Calculated properties

Within HSE06 hybrid DFT, Tl2WO6 (P321) is found to have a calculated band gap of 2.50 eV.
Mn4CN (P-6m2, #187) was studied in r2SCAN meta-GGA, where its calculated band gap equals 0.00 eV.
Within r2SCAN meta-GGA, Zr5CaC3 (C2/m, #12) is found to have a calculated band gap of 0.00 eV.
Within r2SCAN+U, TiZn2O3 (P-6m2, #187) is found to have a formation energy of -1.97 eV/atom.
Ni5CoGeTe2 (I4mm, #107) was studied in r2SCAN meta-GGA, where its largest atomic moment equals 1.79 μB, its magnetisation equals 0.00 T, its size of the spin polarisation at Fermi level equals 0.00 % and its lead of parallel spins over the best other order equals -14 meV per magnetic atom.
Within r2SCAN+rVV10, VOSe (Pnma, #62) is found to have a volume of 14.6 Å³/atom.
Within r2SCAN meta-GGA, InMoV2 (Fm-3m, #225) is found to have a formation energy of 0.06 eV/atom.
Within r2SCAN meta-GGA, ThCu6O8 (Fm-3m, #225) is found to have a volume of 13.8 Å³/atom.
Mn4TiHf (F-43m, #216) was studied in GGA-PBEsol, where its magnetic moment equals 0.40 μB/atom.
Within r2SCAN meta-GGA, SnBe2F8 (Pbam, #55) is found to have a shear modulus of 15 GPa and a Young's modulus of 38 GPa.
Within HSE06 hybrid DFT, MgIr2Zn5 (Pmm2) is found to have a calculated band gap of 0.00 eV.
Within r2SCAN meta-GGA, HfCaO (P3m1, #156) (no spin) is found to have a formation energy of -2.08 eV/atom.